{"formula": "hydroxylated monoclinic HfO2(-111) slab carrying 2.3 terminal OH groups, 2.3 bridging OH groups and 2.3 H2O molecules per square nanometer of surface", "case": "O atom (in C4H10AlO; bonded to C and Al, and to Hf of the surface) of the adsorbed product of the step O-H* + AlMe2(OiPr) → O-AlMe(OiPr)* + CH4, θ = 0.76 nm⁻²", "xc": "HSE06 ΔSCF on r²SCAN+rVV10 geometries", "remark": "not checked against measurements; the product may have lower forms", "O 1s BE shift (ref. O bound to C and Al in DMAI vapor) [eV]": -0.22}